Computed values

Within GGA-PBEsol, the (10-10) surface plane of Zn6Se5Te in P31m (12.1 Å film) is found to have a surface energy σ of 0.36 J/m^2.

Within r²SCAN, the (100) surface plane of WMoCr in P4/nmm (4.6 Å film) is found to have a surface energy σ of 3.77 J/m^2.